{"compound": "Sn2As2Te5", "space_group": "P-3m1", "system": "neutral Te vacancy", "method": "r2SCAN+rVV10", "change of the net moment by a vacancy [μB]": 0.00}
{"compound": "Pb3ZrTi2O9", "space_group": "Pmm2", "method": "r2SCAN meta-GGA", "energy of formation [eV/atom]": -2.60}
{"compound": "monoclinic Y(CO3)2", "space_group": "C2/c, #15", "method": "HSE06 hybrid DFT", "calculated band gap [eV]": 0.00}
{"compound": "cubic PaIr3", "space_group": "Pm-3m, #221", "method": "r2SCAN meta-GGA", "density [g/cm³]": 20.00, "energy above competing phases [meV/atom]": -222, "cohesive energy [eV/atom]": 7.83, "states at Fermi level [per eV per atom]": 0.42}